Calculated properties

dried amorphous SiO₂ substrate with exposed, strained silicon sites and 1.4 × 10¹⁴ free OH groups per cm², Hf atom (in C3H9HfO3; bonded to 3 O, and to 3 O of the surface) of reacted Hf(OMe)4 (split into C3H9HfO3 (on O and Si) and CH3O (on Si)), coverage 0.69 per nm² by PBEsol ΔSCF on r2SCAN+rVV10 geometries (remark: not checked against measurements; one small patch, and a learned potential made the glass; the surface is metastable, as it has a lower form; other products may be lower; less sure for a transition metal in a compound) => core-level Hf 4f7/2 binding-energy shift (relative to Hf bonded to 4 O in gaseous Hf(OMe)4) 0.25 eV
amorphous InGaZnO4, Ga atom (neighbours O at 1.82, 1.88 and 1.90 Å; nearest metal Zn at 2.80 Å; 3.0 Å from the defect) with the most spin in its sphere at an O vacancy holding one H (charge 0; as H on metal; the missing O was bonded to 2 Ga and 1 Zn; nearest metals Ga at 1.9 Å, Zn at 2.5 Å, Ga at 2.9 Å, Ga at 3.0 Å and In at 3.6 Å) by HSE06 on r2SCAN geometries (remark: not checked against measurements; a learned potential made the glass; this method's Ga and In couplings were 30 to 70% too small in two measured radicals; the isotropic part lacks core polarization; this form is never the stable one in HSE06) => Ga-69 isotropic HFCC 2205 MHz, ⁶⁹Ga principal hyperfine coupling (smallest in magnitude) 2125 MHz, intermediate-magnitude principal component of the gallium-69 hyperfine interaction 2128 MHz, principal value of A(⁶⁹Ga) with the largest magnitude 2363 MHz